compound, system, functional, remark, initial-state part of the Sb 3d5/2 shift (relative to Sb bonded to 3 Si in gaseous Sb(SiMe3)3) [eV]
α-cristobalite SiO2(101) with 4.9 single silanols per nm², "Sb atom (in C8H24GeO2SbSi2; bonded to Ge and 2 Si) of the adsorbed product of the step O-Ge(OMe)3* + Sb(SiMe3)3 → O-Ge(OMe)2(Sb(SiMe3)2)* + SiMe3(OMe) (earlier: Ge(OMe)4 binds at O-H and loses OMe as MeOH), coverage 0.61 per nm²", r²SCAN ΔSCF on r²SCAN+rVV10 geometries, not checked against measurements; the product may have lower forms, 1.61